Calculated properties

r²SCAN predicts that La$_2$Ni$_4$ZnGe$_3$ (lanthanum nickel zinc germanide) (#115) has a rigidity modulus of 38 GPa and an E-modulus of 103 GPa. HSE06 + spin-orbit coupling gives ZnSe$_{1-x}$Te$_x$ (x = 0.5625)/CdS, strained to InP (001) an E$_c$(CdS) - E$_c$(ZnSe$_{0.4375}$Te$_{0.5625}$) of -0.941 eV, an E$_v$(ZnSe$_{0.4375}$Te$_{0.5625}$) - E$_v$(CdS) of 1.14 eV, a calculated bandgap of ZnSe$_{0.4375}$Te$_{0.5625}$ of 1.89 eV and a calculated bandgap of CdS of 2.09 eV. r2SCAN+rVV10 with HSE06 band edges gives Fm-3m Al(110) on P-4m2 AlInP2(112) [zincblende (110)] (remark: this method failed a lab check: a barrier's change between two metals on one substrate) an electron Schottky barrier of 1.15 eV and a hole Schottky barrier of 1.03 eV. r2SCAN+rVV10 gives Bi$_2$O$_2$Te(112) covered by V$_3$Ge(111) a shortest interatomic distance across the interface of 1.77 Å and a dipole potential step across the interface of 0.0651 eV. r²SCAN predicts that Rh4Ir5 (I4/mmm) has a rigidity modulus of 205 GPa and an E-modulus of 510 GPa. r2SCAN+rVV10 gives Cmc21 WP2(111) on P-4m2 AlInP2(100) [zincblende (110)] a shortest interatomic distance across the interface of 2.15 Å and a dipole potential step across the interface of -0.138 eV. r2SCAN+rVV10 gives Fm-3m SnF3(111) on P63/mmc WS2(0001) an interfacial work of separation of 0.147 J/m^2, a shortest interatomic distance across the interface of 3.16 Å and a dipole potential step across the interface of -0.203 eV. r2SCAN+rVV10 with HSE06 band edges predicts that a film of WSe$_2$(0001) on CaF$_2$(111) has an E$_v$(WSe$_2$) - E$_v$(CaF$_2$) of 4.50 eV and an E$_c$(WSe$_2$) - E$_c$(CaF$_2$) of -3.58 eV. r2SCAN+rVV10 gives BeSiN$_2$(010) covered by RuAl(110) a shortest interatomic distance across the interface of 1.94 Å and a dipole potential step across the interface of 0.0225 eV. r2SCAN+rVV10 predicts that tetragonal BaTiO$_3$(100) covered by NiSi$_2$(110) has a shortest interatomic distance across the interface of 1.68 Å and a dipole potential step across the interface of 0.489 eV. r2SCAN+rVV10 with HSE06 band edges gives Fm-3m KCl(100) on I41/amd CaCrO4(100), fit 2 an E$_v$(KCl) - E$_v$(CaCrO$_4$) of 0.887 eV and an E$_c$(KCl) - E$_c$(CaCrO$_4$) of 3.92 eV. r²SCAN predicts that Fe3Pd4 (C2/m) has a calculated E$_g$ of 0.00 eV.